DFT results

At the DFT (r2SCAN) level, Mg₄Ag₆InHg (#10) (m/n superlattice, m = 1, n = 1) shows a mean distance from In to its 8 nearest neighbours of 2.899 Å and a mean distance from Hg to its 8 nearest neighbours of 2.917 Å.